an estimate of the branch point (r²SCAN+rVV10) run on Al1 B1 S4 Zn1 (I-4, #82) finished: height of the branch point above the valence-band top = 1.58 eV
an estimate of the branch point (r²SCAN+U+rVV10) run on NiWO4 (P2/c) (remark: by a rule for s and p bands) finished: height of the branch point above the valence-band top = 1.46 eV
an estimate of the branch point (r²SCAN+rVV10) run on X2-Sc2SiO5 (C2/c, #15) (remark: by a rule for s and p bands) finished: height of the branch point above the valence-band top = 2.26 eV